First-principles data

r2SCANh run on copper cadmium palladium oxide (Cu16Cd7PdO32) in No. 82 finished: net spin moment = 0.00 μ_B/atom
r2SCAN run on Ba-Pd-In compound BaPd2In in No. 62 finished: net spin moment = 0.00 μ_B/atom
r2SCAN run on Ti-Mo-Os compound Ti8Mo2Os in No. 12 finished: net spin moment = 0.00 μ_B/atom
HSE06 run on Ca2PbO4 in Pbam finished: net spin moment = 0.00 μ_B/atom
r2SCAN+U run on Mn4OF6 in P42/nmc finished: net spin moment = 0.00 μ_B/atom
r2SCAN+rVV10 run on hafnium selenide (HfSe5) in No. 63 finished: net spin moment = 0.00 μ_B/atom
r2SCAN run on calcium ferrite-type CaAl2O4 finished: net spin moment = 0.00 μ_B/atom
r2SCAN+rVV10 run on strontium iridium oxide (Sr2IrO5) in No. 62 finished: net spin moment = 0.00 μ_B/atom
r2SCAN+rVV10 run on Na14AuCd in P4/mmm finished: net spin moment = 0.00 μ_B/atom
r2SCAN run on BeCdGe2P4 in I-4 finished: net spin moment = 0.00 μ_B/atom
r2SCAN run on Sc-Mg-Ga compound Sc5MgGa3 in No. 193 (remark: the magnetic order is undecided) finished: net spin moment = 0.16 μ_B/atom
r2SCAN+rVV10 run on I-copper tungsten sulfide in No. 121 finished: net spin moment = 0.00 μ_B/atom